TaNb3P4 (C2)
functional: HSE06
remark: doubtful: it includes the strain energy of another functional's geometry
mixing energy relative to NbP and TaP in the I41md structure: -0.961 meV per atom

TaNbP₂ (Pc)
functional: LDA
mixing energy relative to NbP and TaP in the I41md structure: 0.235 meV per atom

Ta₃NbP₄ (C2)
functional: LDA
remark: doubtful: it includes the strain energy of another functional's geometry
mixing energy relative to NbP and TaP in the I41md structure: -1.239 meV per atom